N dangling bond (backed by three Al) with O in place of the N near the interface of Al2O3 on Al0.25Ga0.75N(0001), 1.3 Å into the Al₀.₂₅Ga₀.₇₅N from its (0001̄) nitrogen-face interface with Al₂O₃ (interface 2) by HISS (remark: one site in one model; not checked against measurements) => passivation reaction energy (negative if exothermic) exchanging atoms with O2 molecules and N2 molecules (Fermi level at mid-gap of Al0.25Ga0.75N) -4.65 eV